Simulation summary

| compound | case | theory | remark | Ru 3d5/2 core-level binding energy relative to E$_{F}$ (calibrated against one experimental peak) [eV] | Ru 3d5/2 core-level shift with respect to the substrate line [eV] | ΔBE_initial(Ru 3d5/2) vs. substrate peak [eV] | final-state (screening) contribution to the Ru 3d5/2 binding energy shift from the substrate line [eV] |
|---|---|---|---|---|---|---|---|
| bare Ru(0001) slab | surface Ru atom (bonded to 9 Ru, and to N of the adsorbate; 0.1 Å above the adsorbate-free surface's top heavy atom; one of 2 alike) beside intact adsorbed Ta(NMe2)5, areal coverage of 0.99 per square nanometer | r2SCAN ΔSCF on r2SCAN+rVV10 geometries | its lab check passed, but had no case like this; at best metastable, as a reacted form is lower | 279.78 | -0.22 | -0.16 | -0.06 |